Ta<sub>2</sub>AsP (Pc, monoclinic) was studied in DFT-r2SCAN (remark: doubtful: it includes the strain energy of another functional's geometry), where its mixing energy relative to TaP and TaAs in the I41md structure equals 19.08 meV/atom.